Crystal & System & Method & Remark & Thermochemical threshold energy at 0 K [eV] \\
\hline
N⁺ + As + 2e⁻ channel in the electron ionization of gas-phase AsN & parent molecule: arsenic mononitride & r2SCAN-D4//ωB97X-D3(BJ) & - & 19.42 \\
the gas-phase dissociative ionization e⁻ + PhEt → Ph⁺ + C2H5 + 2 e⁻ & parent molecule: ethylbenzene & B2GP-PLYP-D3(BJ)//ωB97X-D3(BJ) & this method's mean absolute error is over its lab check's limit & 12.46 \\
gas-phase DEA reaction CH2FBr + e⁻ → CH2Br + F⁻ & - & r2SCAN-D4//ωB97X-D3(BJ) & not checked against measurements & 1.24 \\
electron-impact ion-pair formation from gas-phase SiFClBr2 giving SiFClBr⁺ and Br⁻ & - & ωB97M-V//ωB97X-D3(BJ) & not checked against measurements & 8.68 \\
gas-phase DEA reaction PtOCl + e⁻ → PtO + Cl⁻ & - & CCSD(T)//ωB97X-D3(BJ) & not checked against measurements; some of this molecule's thresholds have a large triples correction; a ground state's spin is unsure & -0.22 \\
the gas-phase dissociative electron attachment e⁻ + GeClI2 → GeI2⁻ + Cl & - & B2GP-PLYP-D3(BJ)//ωB97X-D3(BJ) & not checked against measurements & 0.36 \\
gas-phase DEA reaction MoH(CO)5 + e⁻ → Mo(CO)5 + H⁻ & - & ωB97M-V//ωB97X-D3(BJ) & not checked against measurements & 0.97 \\
the gas-phase dissociative electron attachment e⁻ + PH2Cl → PHCl + H⁻ & - & ωB97M-V//ωB97X-D3(BJ) & not checked against measurements & 2.51 \\
electron-attachment-induced fragmentation of vapor-phase TeF5 into TeF4⁻ and neutral F & - & B2GP-PLYP-D3(BJ)//ωB97X-D3(BJ) & not checked against measurements & -0.47 \\
electron-induced loss of a singly charged hydrogen cation from gas-phase TaHF2 leaving neutral TaF2 and 2 free electrons & - & PBE0-D3(BJ)//ωB97X-D3(BJ) & not checked against measurements; a ground state's spin is unsure & 16.70 \\
the gas-phase ion-pair formation e⁻ + Et2O → CH3CH2OCH2⁺ + CH3⁻ + e⁻ & parent molecule: diethyl ether & ωB97M-V//ωB97X-D3(BJ) & not checked against measurements & 10.36 \\
the gas-phase dissociative ionization e⁻ + GaCl2(Me-amd) → GaCl2 + Me-amd⁺ (rearranged) + 2 e⁻ & Me-amd: N,N'-dimethylacetamidinato & B2GP-PLYP-D3(BJ)//ωB97X-D3(BJ) & not checked against measurements & 12.43 \\
gas-phase dissociative ionization e⁻ + GaH2(NEt2) → GaH2⁺ + NEt2 + 2 e⁻ & - & r2SCAN-D4//ωB97X-D3(BJ) & not checked against measurements & 10.32 \\
electron-attachment-induced fragmentation of vapor-phase IrClBr3 into IrBr3⁻ and neutral Cl & - & ωB97M-V//ωB97X-D3(BJ) & not checked against measurements; a ground state's spin is unsure & -1.35 \\
gas-phase dissociative ionization e⁻ + SbH2(NHMe) → SbH(NHMe)⁺ + H + 2 e⁻ & - & r2SCAN-D4//ωB97X-D3(BJ) & not checked against measurements & 9.58 \\
reaction SnHI2(g) + e⁻ → SnHI⁺(g) + I(g) + 2e⁻ & - & ωB97M-V//ωB97X-D3(BJ) & not checked against measurements & 9.99 \\
gas-phase dissociative electron attachment e⁻ + PhOMe → Ph⁻ + OCH3 & parent molecule: anisole & PBE0-D3(BJ)//ωB97X-D3(BJ) & not checked against measurements & 3.24 \\
gas-phase dissociative ionization e⁻ + AsH2Et → AsHEt⁺ + H + 2 e⁻ & - & B2GP-PLYP-D3(BJ)//ωB97X-D3(BJ) & not checked against measurements & 10.95 \\
gas-phase ion-pair formation e⁻ + pyrazole → C3H3N2⁺ (SMILES C1=C[N]N=C1) + H⁻ + e⁻ & - & CCSD(T)//ωB97X-D3(BJ) & not checked against measurements & 13.47 \\
the gas-phase dissociative electron attachment e⁻ + Si(CH2SiMe3)Cl3 → Si(CH2SiMe3)Cl2 + Cl⁻ & - & r2SCAN-D4//ωB97X-D3(BJ) & not checked against measurements & 1.08 \\
gas-phase dissociative ionization e⁻ + LaHEt2 → LaHEt⁺ + C2H5 + 2 e⁻ & - & PBE0-D3(BJ)//ωB97X-D3(BJ) & not checked against measurements & 7.68 \\
gas-phase DEA reaction SiHClBrI + e⁻ → SiHClI + Br⁻ & - & PBE0-D3(BJ)//ωB97X-D3(BJ) & not checked against measurements & 0.52 \\
the gas-phase dissociative ionization e⁻ + BiBr3 → BiBr2 + Br⁺ + 2 e⁻ & - & ωB97M-V//ωB97X-D3(BJ) & not checked against measurements & 14.14 \\
gas-phase ion-pair formation e⁻ + dmbd → CH3C(CH2)C(CH)CH3⁺ (rearranged) + H⁻ + e⁻ & parent molecule: 2,3-dimethyl-1,3-butadiene & B2GP-PLYP-D3(BJ)//ωB97X-D3(BJ) & not checked against measurements & 10.35 \\